DFT results

Mg2Ti3O8 (space group P63mc) by HSE => calculated Eg^dir 4.57 eV, density 3.77 g cm⁻³, formation energy ΔEcp relative to the most competing phases 48 meV/atom
ZnAlAsTe (space group Pmn2_1), S substitutional on As (SAs) by the study of a defect in HSE06 (with r2SCAN's lattice and size correction) => S donor level below the conduction band minimum (HSE06) 0.45 eV, EA − E_VBM of the defect (HSE06) 1.62 eV, HSE06 trap depth of the deepest defect level, relative to the nearest band edge 0.45 eV
HfTe8Cl6 (space group P-1), S substitutional on Cl (SCl) by r2SCAN+rVV10, against HSE06's band edges => depth of the deepest CTL from the closest band edge 0.62 eV, defect acceptor level above the valence band edge 0.62 eV, defect capture barrier Eb (classical) 0.14 eV, acceptor-related photoluminescence band maximum ħω_max 0.44 eV
SrTe2O7 (space group P3_1) by r²SCAN => elastic shear modulus 73 GPa, Young's modulus 179 GPa
Cu2Al2Te3Se (space group C2) by HSE => magnetic moment 0.00 μB per atom
Y3ScO6 (space group R-3), (21-34) surface by r²SCAN (remark: about 0.3 eV less on a face of like energy) => ionization energy (IE) calculated with a semilocal XC functional 5.54 eV, electron affinity at the semilocal level 0.34 eV
Sc2Ti5O13 (space group Cmcm), start: r²SCAN by GW (G0W0 from r2SCAN) => calculated bandgap 4.34 eV
(001) Nd2IrCu surface (space group P2_1/m) by RPA, on RPBE's structures => H adsorption energy (RPA) -0.51 eV
BeSi34B2C36 (space group Cm) by r²SCAN => r2SCAN-calculated ε_inf 6.71
BaYAuTe3 (space group Cmcm) by HSE06 with spin-orbit coupling => Eg,dir − Eg (HSE06+SOC) 0.31 eV, decrease in the HSE06 bandgap on including SOC 0.21 eV
LiSr23Zr4O32 (space group Cm) by PBE0 => V/N 17.2 Å3/atom
Bi2TeS2 (space group R3m) by r2SCAN+rVV10 => formation energy -0.38 eV atom⁻¹
BePdSe2 (space group P4_2/mmc) by r²SCAN => bulk modulus B0 85 GPa
NbO2 (space group P2_1/c) by HSE06 with spin-orbit coupling => calculated bandgap 1.16 eV; vs experiment: NbO2 (I41/a): band gap 0.88 eV
Co15Pt5Cu3Ge (space group P-3m1) by r²SCAN => formation energy -0.08 eV atom⁻¹
PtHg2 (space group P4/mmm) by r²SCAN => elastic shear modulus 29 GPa, Young's modulus 79 GPa